First-principles data

Ga3AlB2P6 [Cm] by PBE => formation energy -0.28 eV/atom
silver fluoroborate [Cmcm], on the lattice of NaBF4 by r2SCAN => static dielectric constant κ 5.1
Al3V3N8 [P-6] by PBEsol => cell volume per atom 12.4 Å³/atom
Li2ClF [P4/mmm], +3% uniaxial strain along [100] by revTPSS => total energy per atom referenced to zero strain 2.400 meV/atom, uniaxial stress (tension positive) 2.158 GPa